Calculations on MgHg2ZnTe4 in Pmm2 with PET-OMAD-S (machine-learned potential) (remark: without LO-TO splitting) yield a maximum zone-center phonon frequency (no LO-TO splitting) of 244 cm^-1. With PBEsol, we obtain for tetragonal CoNbHfSi₂ in I4̄m2 (remark: without LO-TO splitting) a maximum zone-center phonon frequency (no LO-TO splitting) of 521 cm^-1. Calculations on orthorhombic Hf₂PbBaO₆ in Pmm2 (+6.75% [001]/[010] shear strain) with PBEsol (remark: without LO-TO splitting) yield a maximum zone-center phonon frequency (no LO-TO splitting) of 742 cm^-1. With PBEsol, we obtain for tetragonal MnBeO₂ in I4̄2d (remark: not the ground state; without LO-TO splitting) a maximum zone-center phonon frequency (no LO-TO splitting) of 674 cm^-1. Calculations on triclinic RuMnSc₁₀ in P1̄ with MACE-MPA-0 (machine-learned potential) (remark: without LO-TO splitting) yield a maximum zone-center phonon frequency (no LO-TO splitting) of 228 cm^-1. With PBEsol, we obtain for orthorhombic BeSiN₂ (uniaxial [010] strain of -2.4%, laterally clamped) (remark: without LO-TO splitting) a maximum zone-center phonon frequency (no LO-TO splitting) of 950 cm^-1. Calculations on Ta8Zn in I4/mmm with PET-OMAD-S (machine-learned potential) (remark: without LO-TO splitting) yield a maximum zone-center phonon frequency (no LO-TO splitting) of 188 cm^-1. With PET-OMat-S (machine-learned potential), we obtain for trigonal ZrLiNaF₆ in P312 (remark: without LO-TO splitting) a maximum zone-center phonon frequency (no LO-TO splitting) of 556 cm^-1. With SevenNet-0 (machine-learned potential), we obtain for trigonal Sn₃Sc₂N₄ in P3̄m1 (remark: without LO-TO splitting) a maximum zone-center phonon frequency (no LO-TO splitting) of 546 cm^-1. Calculations on monoclinic FeZrYGe₂ in C2/m with PBEsol (remark: without LO-TO splitting) yield a maximum zone-center phonon frequency (no LO-TO splitting) of 323 cm^-1. With MACE-MPA-0 (machine-learned potential), we obtain for trigonal Sn₄Cu₃Co in P3̄m1 (remark: without LO-TO splitting) a maximum zone-center phonon frequency (no LO-TO splitting) of 204 cm^-1. With PET-MAD-S 1.6 (machine-learned potential), we obtain for triclinic CdAu₂SiSeTe₃ in P1 (remark: without LO-TO splitting) a maximum zone-center phonon frequency (no LO-TO splitting) of 385 cm^-1. Calculations on Na6H4ClF in C2/m with PET-MAD-S 1.6 (machine-learned potential) (remark: without LO-TO splitting) yield a maximum zone-center phonon frequency (no LO-TO splitting) of 849 cm^-1. With PET-MAD-S 1.6+D3(BJ) (machine-learned potential), we obtain for monoclinic SnSr₂H₈ in C2/m (remark: without LO-TO splitting) a maximum zone-center phonon frequency (no LO-TO splitting) of 1772 cm^-1. Calculations on trigonal BiNiBaO₆ in P312 with SevenNet-0 (machine-learned potential) (remark: without LO-TO splitting) yield a maximum zone-center phonon frequency (no LO-TO splitting) of 576 cm^-1. With SevenNet-l3i5 (machine-learned potential), we obtain for rhombohedral Ni₃Ru₂Co₂ in R3m (remark: without LO-TO splitting) a maximum zone-center phonon frequency (no LO-TO splitting) of 352 cm^-1.